Computed values

Crystal	Space group	System	Method	Remark	Result
wurtzite AlN	P63mc	S on N's site next to Zr on Al's site, charge -1, spin 1/2, about C1 symmetry, nucleus: N with 3 Al at 1.81 to 1.86 Å and 1 Zr at 2.13 Å, 2.13 Å from the atom with the most spin	DD-PBE0 on HSE06 geometries	the ground state is unsure	¹⁴N Fermi contact hyperfine constant -0.33 MHz; ¹⁴N anisotropic hyperfine constant b (A∥ = a + 2b) 2.10 MHz; CQ(¹⁴N) -1.07 MHz; N↑ − N↓ in the atom's Voronoi cell 0.054 electrons
rocksalt-structured AlN with 4.17% of its cation sites taken by Be and 4.17% by Zr	-	stress-free, one quasi-random Al44Be2Zr2N48 cell	r²SCAN+rVV10	this method missed its lab check	ΔE vs. wurtzite (B4) 304.7 meV per formula unit
bare GaN(10-10) surface	-	Cl atom (bonded to Ga of the surface) of reacted Si2Cl6 (split into Cl4Si2 (on Ga and N) and 2 × Cl (on Ga)), coverage 1.01 per nm²	HSE06 ΔSCF on r²SCAN+rVV10 geometries	not checked against measurements; other products may be lower	Cl 2p3/2 binding energy shift relative to Cl bonded to Si in gas-phase Si2Cl6 -3.77 eV
6-atom Fe cluster on TiN(111) terminated by a complete NH layer at the positions of the next N layer	-	lowest heaped or upright form	r²SCAN+rVV10	an idealized termination	closest Fe···Fe contact within the cluster 2.30 Å; minimum distance to surface N atoms 2.07 Å; total Bader charge of the cluster 1.54 e; sum of the Hirshfeld spin moments of the cluster atoms 19.5 μ_B; cluster–substrate binding energy excluding the relaxation of the detached cluster (positive = bound) 4.14 eV
gas-phase ligand exchange Rh(hfac)(CO)2 + Zn(C2H5)2 → Rh(C2H5)(CO)2 + Zn(C2H5)(hfac)	-	hfac: hexafluoroacetylacetonate	transition-state theory with Eckart tunneling on PBE0-D3(BJ)//ωB97X-D3(BJ)	not checked against measurements	decadic logarithm of the reaction rate constant in cm³ per molecule per second at 100 °C in the high-pressure limit -18.5; decadic logarithm of the reaction rate constant in cm³ per molecule per second at 200 °C in the high-pressure limit -18.0; decadic logarithm of the reaction rate constant in cm³ per molecule per second at 300 °C in the high-pressure limit -17.7; decadic logarithm of the reaction rate constant in cm³ per molecule per second at 400 °C in the high-pressure limit -17.4
the gas-phase dissociative ionization e⁻ + W(CO)4(PMe3) → W(CO)3(PMe3)⁺ + CO + 2 e⁻	-	-	r²SCAN-D4//ωB97X-D3(BJ)	not checked against measurements	thermochemical threshold at 0 K 9.38 eV
reaction Ir(cod)(Cp)* → Ir(Cp)* + cod* on Ir(111) precovered with 7.4 O per nm²	-	1.61 nm² cell, cod: 1,5-cyclooctadiene	rev-vdW-DF2	DFT didn't follow the whole path	Ir–C distance in the transition state, breaking bond 2.71 Å; ν‡ (magnitude of the imaginary frequency, fixed slab) 20 cm-1; net adsorbate charge at the transition state from Bader analysis 1.20 e; zero-point vibrational energy correction to the forward reaction barrier 0.01 eV
NH2-terminated α-cristobalite SiO2(101) at 4.9 NH2 nm⁻²	-	etch step (*O)SiF3 + HCl(g) → *OH + SiClF3(g) (HCl breaking the last Si-O back bond; once the site has reacted with 2 HF), 1.63 nm² cell	HSE06-D3(BJ)//r²SCAN+rVV10	r2SCAN+rVV10 missed its lab check on barriers; a higher saddle may lie on the way; the surface is metastable, as it has a lower form	ETS (relative to separated reactants) 0.96 eV; activation energy of the reverse reaction starting from the adsorbed products 0.69 eV
Ni3Si	Pm-3m	iron diffusion via vacancies, on Ni's site, paired with a vacancy of Ni	RPBE on r²SCAN geometries	not checked against measurements; an upper bound; activation energies built on it missed their lab check	migration energy for three-dimensional diffusion 0.91 eV; energy of the highest solute–vacancy exchange transition state above the lowest-energy solute–vacancy pair 0.64 eV
decomposition of chemisorbed or physisorbed CH3CHCHC to surface-bound CH3CCHC and H on Al/Ru-terminated RuAl(110)	-	-	optB88-vdW//rev-vdW-DF2	the same calculation in rev-vdW-DF2 missed its lab check	reaction barrier measured from the adsorbed reactant 0.73 eV
F at the Σ5 [001] symmetric tilt grain boundary with (310) boundary plane in fcc Al	-	substituting for Al, 3.96 solute atoms per nm²	r²SCAN + Landauer transport	this method missed its lab check on pure metals' clean boundaries; the solute changed the boundary's structure; may not be converged	solute-induced increase in specific grain boundary resistance 0.46 fΩ m²; AR 0.806 fΩ m²; ⟨R⟩, average electron reflection probability 53.7 %; ballistic Landauer conductance per unit area 0.6659 ×10¹⁵ S/m²
pristine (-111) facet of m-HfO2	-	surface O atom (bonded to 3 Hf, and to Zr of the adsorbate; 0.5 Å below the adsorbate-free surface's top heavy atom; one of 2 alike) beside the adsorbed product of the step Zr(NMe2)4 → Zr(NMe2)3* + NMe2*, coverage 0.76 per nm²	PBEsol ΔSCF on r²SCAN+rVV10 geometries	its lab check passed, but had no case like this; the product may have lower forms	BE(O 1s) relative to E_vac of the surface prior to adsorption (single-line experimental calibration) 535.63 eV; O 1s BE shift from the substrate signal -0.03 eV
threefold-coordinated C adatom in a hollow site, bonded to three Si and carrying a dangling bond, near SiO2 on the polar faces of 4H-SiC (model 3)	-	0.5 Å into the amorphous SiO2 from interface 1, the Si face, (0001), of 4H-SiC against SiO2, total charge 0, reaction: C• + H2 → C-H + H	HISS	one path at one site in one model; the same calculation in HSE06 missed its lab check	ETS relative to neutral DB + H2(g) 0.54 eV; reaction energy referenced to isolated reactants, with the products fully separated -0.23 eV
bare InP(110) surface	-	surface In atom (bonded to 3 P, and to N of the adsorbate; 0.4 Å below the adsorbate-free surface's top heavy atom) beside intact adsorbed pyridine, coverage 0.68 per nm²	HSE06 ΔSCF on r²SCAN+rVV10 geometries	its lab check passed, but had no case like this	In 3d5/2 BE shift from the substrate signal 0.03 eV
Si3H8 adsorbed on the Ni/Si-terminated (111) surface of NiSi at an acetylacetonate precoverage of 1.9 nm⁻²	-	1.54 nm² cell, acac: acetylacetonate	rev-vdW-DF2	this method missed its lab check on clean surfaces; an adsorbed state may be short-lived; the clean surface's cell may differ in width	adsorption energy difference from the bare surface (positive if weaker) 0.08 eV
the reaction Al(CH2CHCH2)Cl2* → AlCl2* + CH2CHCH2* on Al-terminated Ni2Al3(10-11)	-	-	harmonic transition-state theory on rev-vdW-DF2	this method missed its lab check on barriers	log10 kf(200 °C) in s⁻¹ 8.1; log10 kf(300 °C) in s⁻¹ 9.0; log10 kf(400 °C) in s⁻¹ 9.6; log10 of the reverse rate coefficient in s⁻¹ per surface site at 300 °C, for unit coverages of the reacting species 6.3; log10 of the reactive sticking probability at 300 °C 0.0
H-covered Ge(110) with one adatom bound to each topmost Ge	-	etch step (*Ge)(*GeH)2Ge• + XeF2(g) → (*Ge)(*GeH)2GeF + XeF(g) (the dangling bond taking F from XeF2), 1.36 nm² cell	r²SCAN+rVV10	not checked against measurements	adsorption energy E_ads before reaction (negative = exothermic) -0.31 eV
a-InGaZnO4 with 6.9 surface OH sites per nm²	-	band of the symmetric Zr-O stretch of OH bonded to In and Zr (one mode per cell) at the reacting site after the step O-ZrCl3* + H2O → O-ZrCl2(OH)* + HCl (earlier: ZrCl4 binds at O-H and loses Cl as HCl), 1.2 nm² cell	r²SCAN+rVV10	not checked against measurements; one small patch, and a learned potential made the glass; other bonds also changed, which the equation doesn't show; the product may have lower forms; less sure, as it couples to atoms that were held	infrared intensity I⊥ (per cell, field perpendicular to the surface plane) 4.9 km/mol
gas-phase TS for protolytic formation of Rh(HCOO)F5 from RhF6 and HCOOH with release of HF	-	quartet path, step 2 of 3	ωB97X-D3(BJ)	-	H-F internuclear distance for the bond formed in going from reactants to products 1.68 Å; MBO of the H–F bond that forms in the reaction 0.09
near-interface H_i at the InP(001)/pseudomorphic In0.5Ga0.5As interface	-	8.9 Å into the In0.5Ga0.5As from interface 1, bonded to 1 As at charge +1, bonded to 1 Ga at charge -1	DFT-HSE06	one site in one model; this method missed its lab check	isotropic HFCC (75As) of the atom with the largest spin population, charge state 0 404.7 MHz
rutile GeO2	P42/mnm	Ag on Ge's site, charge 0, spin 1/2, about D2h symmetry, nucleus: Ge with 6 O at 1.86 to 1.92 Å, 2.92 Å from the atom with the most spin, mean of 2 alike	DD-PBE0 on HSE06 geometries	-	⁷³Ge quadrupolar coupling constant -21.9 MHz; N↑ − N↓ in the atom's Voronoi cell 0.000 electrons
Ge4SeS3	P-1	Cu on Ge's site, an ordered alloy, on the 2i site with 2 S + 1 Se neighbours at a mean 2.48 Å	DD-RSH-CAM	this method missed its lab check on levels	emission FWHM at 300 K for electron capture in charge state 0 0.27 eV
vapor-phase conversion of Ru(CH2CHCH2)2 into RuH(CH2CHCH2)2(CH3) via CH4 oxidative addition	-	-	ωB97M-V//ωB97X-D3(BJ)	this method missed its lab check on transition metals' reaction enthalpies; a species has a lower, rearranged form	ΔHr(T = 298 K) -4.7 kJ mol⁻¹; reaction Gibbs energy ΔrG at 100 °C and 1 bar 51.1 kJ mol⁻¹; reaction Gibbs energy ΔrG at 200 °C and 1 bar 66.0 kJ mol⁻¹; reaction Gibbs energy ΔrG at 300 °C and 1 bar 80.6 kJ mol⁻¹; reaction Gibbs energy ΔrG at 400 °C and 1 bar 95.0 kJ mol⁻¹
gaseous NiHF	-	name: fluorohydridonickel	G0W0@ωB97X-D3(BJ)//ωB97X-D3(BJ)	not checked against measurements	binding energy of occupied level 7, counted from the highest, with levels of like energy grouped 13.4 eV; binding energy of occupied level 8, counted from the highest, with levels of like energy grouped 14.5 eV; binding energy of occupied level 9, counted from the highest, with levels of like energy grouped 14.6 eV; binding energy of occupied level 10, counted from the highest, with levels of like energy grouped 14.8 eV; binding energy of occupied level 11, counted from the highest, with levels of like energy grouped 15.4 eV; binding energy of occupied level 12, counted from the highest, with levels of like energy grouped 15.5 eV
a-In-Ga-O (cation ratio In:Ga = 1:5)	-	O atom (neighbours Ga at 1.78 Å (which has 4 O), Ga at 1.78 Å (4 O)), defect-free, quenched sample 6, 1 eV broadening, energy scale calibrated to ZnO's measured peak	r²SCAN with a full core hole	not checked against measurements; a learned potential made the glass	O K-edge absorption cross section at the 1st of 3 peaks 0.83 Mb; oxygen K-edge photoabsorption cross section at peak 2 of 3 0.91 Mb; maximum cross-section of the 3rd of 3 peaks in the O K-edge absorption spectrum 0.52 Mb
amorphous In2O3	-	In atom (bonded to 5 O; 3.43 Å from the defect) at an O vacancy (charge 0; the missing O was bonded to 4 In; nearest metals In at 2.0 Å, In at 2.2 Å, In at 2.5 Å, In at 2.5 Å and In at 3.4 Å)	LAK on r²SCAN geometries	such values missed their lab check, which had only other elements; a learned potential made the glass; it may ionize in a larger cell	QCC C_Q for In-115 259 MHz
WCl adsorbed on Si-terminated tetragonal WSi2(112) precovered with 4.8 I per nm²	-	1.24 nm² cell	optB88-vdW//rev-vdW-DF2	the same calculation in rev-vdW-DF2 missed its lab check on clean surfaces	formation energy, ΔE_form, using solid W, HCl gas and H2 gas as references -0.33 eV; adsorption energy difference from the bare surface (positive if weaker) 0.78 eV
interstitial Si near the interface of Si4O5N2 on Si(001)	-	1.6 Å into the Si from interface 1, bonded to 1 N + 1 O + 1 Si at charge +2, bonded to 2 Si at charge -1	DFT-r2SCAN	one site in one model; shallow levels aren't counted; the defect moves or rebonds away from this site	charge state stable for all Fermi levels in the Si band gap 0.00 e
a-Ga-Zn-O (cation ratio Ga:Zn = 2:1)	-	O atom (bonded to 3 Ga and 1 Zn; 3.14 Å from the defect) at an O vacancy holding one H (charge -1; as H on metal; the missing O was bonded to 3 Ga; nearest metals Ga at 1.2 Å, Ga at 1.8 Å, Ga at 2.8 Å, Ga at 2.9 Å and Zn at 3.5 Å)	LAK on r²SCAN geometries	such values missed their lab check; a learned potential made the glass; metals trap two of the electrons; the sign means little, as η is near 1	oxygen-17 quadrupolar coupling C_Q 2.77 MHz
uncovered (111) face of gold	-	Cl atom (bonded to 3 Au of the surface) of the adsorbed product of the step MoO2Cl2 → MoO2Cl* + Cl*, coverage 0.86 per nm²	r²SCAN+rVV10	the real surface's full reconstruction is left out; the product may have lower forms	adsorbate–surface Cl–Au bond length 2.62 Å; height above the topmost non-hydrogen atom of the adsorbate-free surface 1.8 Å
ferroelectric Pca2_1 Hf0.5Zr0.5O2(001) film sandwiched between Ti-terminated TiN(111) electrodes under short-circuit conditions	-	8 cation planes thick, ordered alloy, rock-salt TiN strained to fit the film, abrupt single-domain model, polarization counted from cubic fluorite, with W in place of the metal of the electrode's first plane at its top interface, polarized toward the top interface, at the interface that the polarization points toward	r²SCAN+rVV10	not checked against measurements	interfacial separation (outermost film cations to first electrode plane) 2.55 Å; buckling Δz of the first electrode plane 0.36 Å; total Bader charge in the interface-side half of the electrode slab 0.23 e/nm²; mean Bader charge on the outermost oxygen atoms of the film -1.26 e; z(outermost O) − z(outermost cations) in the film (z pointing outward) 0.48 Å
monoclinic Ga2O3	-	vacancy–beryllium defect pair (V_O–Be_Ga), on the Ga site with 6 O neighbours at a mean 2.00 Å and the O site with 3 Ga neighbours at a mean 1.87 Å, net spin 1 μB at charge 0 and 0 μB at charge -1, in a metastable form at charge 0	DFT-r2SCAN	one charge is never the lowest (negative U); the host also self-traps holes; such energies were too low in their lab check	classical (Franck-Condon) emission energy for radiative hole capture at charge -1 0.42 eV; Franck-Condon photoionization energy for hole release from charge 0 2.78 eV